Relaxed structures from a DFT study of a free-standing 1.54 nm diameter [110] nanowire of Ta (Im-3m); 48 atoms per repeat

They can include metastable forms, forms that only their symmetry keeps from distorting, and reference structures, such as a clean host or a free molecule. Many lattices were held, and may come from another functional.

A wire (48 Ta atoms), relaxed in PBEsol:
48
Lattice="4.6793 0 0 0 26.1 0 0 -13.05 22.6033" pbc="T F F"
Ta 0 4.151 5.64
Ta 2.34 5.654 5.632
Ta 0 7.396 5.632
Ta 2.34 8.899 5.64
Ta 2.34 2.575 5.82
Ta 0 10.475 5.82
Ta 0 2.482 7.764
Ta 2.34 10.568 7.764
Ta 2.34 4.113 7.926
Ta 0 5.718 7.856
Ta 2.34 7.332 7.856
Ta 0 8.937 7.926
Ta 2.34 0.9 8.025
Ta 0 12.15 8.025
Ta 0 0.844 10.066
Ta 2.34 5.709 10.142
Ta 0 7.341 10.142
Ta 2.34 12.206 10.066
Ta 2.34 2.447 10.155
Ta 0 4.069 10.177
Ta 2.34 8.981 10.177
Ta 0 10.603 10.155
Ta 2.34 -0.609 10.355
Ta 0 13.659 10.355
Ta 0 -0.609 12.248
Ta 2.34 13.659 12.248
Ta 0 2.447 12.448
Ta 2.34 4.069 12.426
Ta 0 8.981 12.426
Ta 2.34 10.603 12.448
Ta 2.34 0.844 12.537
Ta 0 5.709 12.461
Ta 2.34 7.341 12.461
Ta 0 12.206 12.537
Ta 0 0.9 14.578
Ta 2.34 12.15 14.578
Ta 0 4.113 14.677
Ta 2.34 5.718 14.747
Ta 0 7.332 14.747
Ta 2.34 8.937 14.677
Ta 2.34 2.482 14.839
Ta 0 10.568 14.839
Ta 0 2.575 16.783
Ta 2.34 10.475 16.783
Ta 2.34 4.151 16.963
Ta 0 5.654 16.971
Ta 2.34 7.396 16.971
Ta 0 8.899 16.963

A wire (48 Ta atoms), relaxed in r2SCAN:
48
Lattice="4.6793 0 0 0 26.1 0 0 -13.05 22.6033" pbc="T F F"
Ta 0 4.143 5.576
Ta 2.34 5.643 5.559
Ta 0 7.407 5.559
Ta 2.34 8.907 5.576
Ta 2.34 2.543 5.77
Ta 0 10.506 5.77
Ta 0 2.445 7.728
Ta 2.34 10.605 7.728
Ta 0 5.71 7.816
Ta 2.34 7.34 7.816
Ta 2.34 4.086 7.885
Ta 0 8.964 7.885
Ta 2.34 0.827 7.988
Ta 0 12.223 7.988
Ta 0 0.804 10.062
Ta 2.34 2.411 10.134
Ta 2.34 5.698 10.123
Ta 0 7.352 10.122
Ta 0 10.639 10.134
Ta 2.34 12.246 10.062
Ta 0 4.046 10.158
Ta 2.34 9.004 10.158
Ta 2.34 -0.69 10.348
Ta 0 13.74 10.348
Ta 0 -0.69 12.255
Ta 2.34 13.74 12.255
Ta 2.34 4.046 12.445
Ta 0 9.004 12.445
Ta 2.34 0.804 12.541
Ta 0 2.411 12.469
Ta 0 5.698 12.481
Ta 2.34 7.352 12.481
Ta 2.34 10.639 12.469
Ta 0 12.246 12.541
Ta 0 0.827 14.615
Ta 2.34 12.224 14.616
Ta 0 4.086 14.718
Ta 2.34 8.964 14.718
Ta 2.34 5.71 14.787
Ta 0 7.34 14.787
Ta 2.34 2.445 14.875
Ta 0 10.605 14.875
Ta 0 2.544 16.833
Ta 2.34 10.507 16.834
Ta 2.34 4.143 17.027
Ta 0 5.643 17.045
Ta 2.34 7.407 17.045
Ta 0 8.907 17.027
